Simulation summary

crystal, space group, system, theory, result
Z-phase CrNTa, "P4/nmm, tetragonal", -, GGA-PBEsol, formation energy per atom -0.90 eV per atom
Sr2Sb2O7, Imma, -2.4% biaxial strain in the (001) plane, GGA-PBEsol, elastic strain energy 15.55 meV atom⁻¹; average of the two in-plane principal stresses (tension taken as positive) -7.874 GPa
ordered NbSe0.25S0.75, "P-6m2, hexagonal", -, r²SCAN, theoretical band gap E_g 0.00 eV
MnOZr3, "Pm-3m, cubic", -, MACE-MPA-0 (machine-learned potential), cell volume per atom 18.2 Å^3/atom
CGe3Pb2, "Cm, monoclinic", -, MACE-MPA-0 (machine-learned potential), cell volume per atom 24.2 Å^3/atom
NbO8ScZr2, "I-4, tetragonal", -, r²SCAN, cell volume per atom 11.1 Å^3/atom
Fr2ZnF4, I4/mmm, -, r²SCAN, cell volume per atom 20.0 Å^3/atom
Cd2WMoN4, P-6m2, on the lattice of Zn2WMoN4, r²SCAN, mean nearest-neighbour (NN) spacing 2.111 angstrom; mean bond length between the Cd site and its 6 nearest neighbours 2.240 angstrom